orthorhombic FeAlB (iron aluminum boride) [Cmcm], double counting: fixed, bands: r2scan, kelvin: 600; r2SCAN+DMFT at 600 K with a fixed double counting, paramagnetic; band gap of the paramagnetic state from DMFT 0.0 eV; DMFT long-time local moment along one axis in the paramagnetic state, maximum over sites 0.70 μ_B; largest equal-time local moment ⟨m_z²⟩^(1/2) from dynamical mean-field theory (DMFT) 1.76 μ_B